Computed values

With r2SCAN, we obtain for RbScO2 (P63/mmc) (-2% uniaxial strain along [1-100]) an avg. transverse strain εT of 0.427 %.

Calculations on VTi₂SiC₄ (P3m1, trigonal) (uniaxial strain ε = -1% along [112̄0]) with r2SCAN yield an avg. transverse strain εT of 0.286 %.

Calculations on Hf₂Pd₃Ag (P4mm, tetragonal) (uniaxial strain ε = +1% along [001]) with r2SCAN yield an avg. transverse strain εT of -0.310 %.

With r2SCAN, we obtain for Co₃Si (P6₃/mmc, hexagonal) (uniaxial strain ε = +1.2% along [0001]) an avg. transverse strain εT of -0.266 %.